Sr2SeI2 in R-3m by mBJ → hole effective mass (harmonic mean over directions) 1.019 m0
tetragonal KAuH3 in I4/mmm by DFT-PBEsol → hole effective mass (harmonic mean over directions) 0.185 m0, shear modulus (VRH average) 15.27 GPa, aggregate Young's modulus Y (VRH) 37.16 GPa, C11 41.25 GPa, C12 9.63 GPa
trigonal Pb5CdSe3Te3 in P3m1, (11-20) biaxial strain, ε = -3% by DFT-PBEsol (remark: doubtful: the gap is so narrow that the bands may be inverted) → hole effective mass (harmonic mean over directions) 0.153 m0
La2CdZnBi2O2 in P-4m2 by DFT-PBEsol (remark: doubtful: the gap is so narrow that the bands may be inverted) → hole effective mass (harmonic mean over directions) 0.185 m0
rhombohedral NdHI2 in R3m by rVV10 (remark: not the ground state; doubtful) → hole effective mass (harmonic mean over directions) 4.519 m0
Y2Zr2Se7 in C2/m by optB88-vdW → hole effective mass (harmonic mean over directions) 0.540 m0
monoclinic SiF4 in C2/c, (001) biaxial strain, ε = +2% by rVV10 (remark: doubtful) → hole effective mass (harmonic mean over directions) 7.310 m0
CH4N2S in P21/c, at 4 GPa by r2SCAN+D3(BJ) (remark: doubtful) → hole effective mass (harmonic mean over directions) 1.915 m0